intermetallic Sr₃Au₁₁ in Immm, #71 | r2SCAN | imaginary part of the interband dielectric function at 0.5 eV 49 | imaginary part of the interband dielectric function at 0.75 eV 59 | imaginary part of the interband dielectric function at 1 eV 51 | imaginary part of the interband dielectric function at 1.25 eV 33 | imaginary part of the interband dielectric function at 1.5 eV 22 | imaginary part of the interband dielectric function at 2 eV 8.8
intermetallic LaPdCuSn₂ in P2₁/m, #11 | r2SCAN | imaginary part of the interband dielectric function at 0.5 eV 48 | imaginary part of the interband dielectric function at 0.75 eV 24 | imaginary part of the interband dielectric function at 1 eV 18 | imaginary part of the interband dielectric function at 1.25 eV 16 | imaginary part of the interband dielectric function at 1.5 eV 14 | imaginary part of the interband dielectric function at 2 eV 14
intermetallic IrAu₅Zn₆ in C2/m, #12 | r2SCAN | imaginary part of the interband dielectric function at 0.5 eV 116 | imaginary part of the interband dielectric function at 0.75 eV 72 | imaginary part of the interband dielectric function at 1 eV 44 | imaginary part of the interband dielectric function at 1.25 eV 29 | imaginary part of the interband dielectric function at 1.5 eV 19 | imaginary part of the interband dielectric function at 2 eV 11
Mg6RhIr in Pmm2 | r2SCAN | imaginary part of the interband dielectric function at 0.5 eV 56 | imaginary part of the interband dielectric function at 0.75 eV 52 | imaginary part of the interband dielectric function at 1 eV 34 | imaginary part of the interband dielectric function at 1.25 eV 22 | imaginary part of the interband dielectric function at 1.5 eV 20 | imaginary part of the interband dielectric function at 2 eV 18
intermetallic LaFeAl₅ in P4/mmm, #123 | r2SCAN | imaginary part of the interband dielectric function at 3 eV 18 | imaginary part of the interband dielectric function at 5 eV 8.8
strontium platinum indium germanide (Sr₂Pt₃InGe₄) in P4̄m2, #115 | r2SCAN | imaginary part of the interband dielectric function at 3 eV 8.6 | imaginary part of the interband dielectric function at 5 eV 7.4
CaZn2Sn2 in P4/nmm | r2SCAN | imaginary part of the interband dielectric function at 3 eV 23 | imaginary part of the interband dielectric function at 5 eV 4.9
intermetallic MgPt₅Ga in P4/mmm, #123 | r2SCAN | imaginary part of the interband dielectric function at 0.5 eV 51 | imaginary part of the interband dielectric function at 0.75 eV 63 | imaginary part of the interband dielectric function at 1 eV 40 | imaginary part of the interband dielectric function at 1.25 eV 26 | imaginary part of the interband dielectric function at 1.5 eV 24 | imaginary part of the interband dielectric function at 2 eV 20
Ti4VCo5 in P4/mmm | r2SCAN | imaginary part of the interband dielectric function at 3 eV 31 | imaginary part of the interband dielectric function at 5 eV 9.0
intermetallic Y₂Au₄In₃ in P3̄m1, #164 | r2SCAN | imaginary part of the interband dielectric function at 0.5 eV 99 | imaginary part of the interband dielectric function at 0.75 eV 77 | imaginary part of the interband dielectric function at 1 eV 61 | imaginary part of the interband dielectric function at 1.25 eV 54 | imaginary part of the interband dielectric function at 1.5 eV 35 | imaginary part of the interband dielectric function at 2 eV 17
strontium ruthenium boride (Sr₂Ru₇B₈) in P4₂/m, #84 | r2SCAN | imaginary part of the interband dielectric function at 3 eV 16 | imaginary part of the interband dielectric function at 5 eV 9.2
CaZnAl3 in I-4m2 | r2SCAN | imaginary part of the interband dielectric function at 0.5 eV 14 | imaginary part of the interband dielectric function at 0.75 eV 32 | imaginary part of the interband dielectric function at 1 eV 34 | imaginary part of the interband dielectric function at 1.25 eV 20 | imaginary part of the interband dielectric function at 1.5 eV 22 | imaginary part of the interband dielectric function at 2 eV 31
intermetallic YZr₂ in Cmcm, #63 | r2SCAN | imaginary part of the interband dielectric function at 3 eV 14 | imaginary part of the interband dielectric function at 5 eV 6.3
intermetallic Nb₃Rh₂Pt in P4/mmm, #123 | r2SCAN | imaginary part of the interband dielectric function at 0.5 eV 57 | imaginary part of the interband dielectric function at 0.75 eV 35 | imaginary part of the interband dielectric function at 1 eV 27 | imaginary part of the interband dielectric function at 1.25 eV 27 | imaginary part of the interband dielectric function at 1.5 eV 29 | imaginary part of the interband dielectric function at 2 eV 35
intermetallic Ni₆IrZn₅ in Immm, #71 | r2SCAN | imaginary part of the interband dielectric function at 3 eV 10 | imaginary part of the interband dielectric function at 5 eV 8.7
intermetallic Sc₅TaIr₆ in Immm, #71 | r2SCAN | imaginary part of the interband dielectric function at 3 eV 13 | imaginary part of the interband dielectric function at 5 eV 16